| Compound | Symmetry | Theory | Remark | Result |
|---|---|---|---|---|
| Sr5SeS3Te | Cm | r²SCAN | - | harmonic mean of the directional hole effective masses 0.527 m_0; highest Γ-point phonon frequency of the simulation cell 228.2 1/cm; mixing energy relative to Sr5Se4Te and Sr5S4Te in the I4/m structure 3.282 meV per atom |
| ordered Mg0.2Cd0.8S | I-4m2 | WC | - | harmonic mean of the directional hole effective masses 0.390 m_0 |
| Cs2ScAlTe4 | C2 | HSE | - | harmonic mean of the directional hole effective masses 1.017 m_0; mixing energy relative to CsAlTe2 and CsScTe2 in the C2/c structure -16.73 meV per atom |
| CsBaAs | P4/nmm | r²SCAN | doubtful | harmonic mean of the directional hole effective masses 1.083 m_0 |
| ordered In0.8Al0.2Sb | I-4 | r²SCAN | - | harmonic mean of the directional hole effective masses 0.068 m_0 |
| Ag2GaBTe2Se2 | C2 | r²SCAN | doubtful | harmonic mean of the directional hole effective masses 0.327 m_0 |
| SrAlInSnO6 | R3 | r²SCAN | doubtful | harmonic mean of the directional hole effective masses 2.680 m_0 |
| Rb2AuCuSe2 | C2/m | TASK | doubtful | harmonic mean of the directional hole effective masses 0.532 m_0 |
| Ga3Al4As7 | I-4m2 | LDA | - | harmonic mean of the directional hole effective masses 0.156 m_0 |
| SrMg2F6 | P-31m | LDA | - | harmonic mean of the directional hole effective masses 5.127 m_0; G_H 34.12 GPa; E_VRH 89.65 GPa; elastic constant C11 132.7 GPa; elastic constant C12 64.14 GPa |
| BeCdSi2P4 | I-4 | r²SCAN+D3(BJ) | - | harmonic mean of the directional hole effective masses 0.322 m_0; highest Γ-point phonon frequency of the simulation cell 530.6 1/cm |
| ZnBe4Se2Te3 | I-4m2 | LDA | - | harmonic mean of the directional hole effective masses 0.311 m_0 |
| NaLiS | F-43m | GGA-PBEsol | doubtful | harmonic mean of the directional hole effective masses 0.868 m_0 |
| LuGa4N5 | I4/m | OFR2 | - | harmonic mean of the directional hole effective masses 0.402 m_0 |
| BaAl2Te4 | Cccm | r²SCAN+SOC | - | harmonic mean of the directional hole effective masses 0.456 m_0 |
| Na2LaBiTe3S | Pm | r²SCAN | - | harmonic mean of the directional hole effective masses 0.581 m_0; highest Γ-point phonon frequency of the simulation cell 215.0 1/cm; mixing energy relative to Na2LaBiTe4 and Na2LaBiS4 in the P2/m structure 5.181 meV per atom |
| Sr2GaPO6 | Fm-3m | EV93 | doubtful | harmonic mean of the directional hole effective masses 1.028 m_0 |
| KNa2SbS2Se2 | Fmm2 | MN15-L | - | harmonic mean of the directional hole effective masses 1.153 m_0 |
| Sc3In3Al2N8 | P2/m | GGA-PBEsol | doubtful | harmonic mean of the directional hole effective masses 0.594 m_0 |
| Bi2InSe4Cl | C2/m | MS-PBEl | - | harmonic mean of the directional hole effective masses 0.403 m_0 |
| Cs4Na2Li2TeSe3 | Fmm2 | optB88-vdW | - | harmonic mean of the directional hole effective masses 0.972 m_0 |
| TiRhP | F-43m | vdW-DF | - | harmonic mean of the directional hole effective masses 0.594 m_0; G_H 50.59 GPa; E_VRH 135.8 GPa; elastic constant C11 187.4 GPa; elastic constant C12 122.1 GPa |
| CsKLi2Se2 | P4mm | TASK | - | harmonic mean of the directional hole effective masses 1.141 m_0 |
| Sc2ZnSiO6 | R3 | GGA-PBEsol | - | harmonic mean of the directional hole effective masses 1.333 m_0; G_H 69.92 GPa; E_VRH 174.9 GPa; elastic constant C11 334.9 GPa; elastic constant C12 154.4 GPa |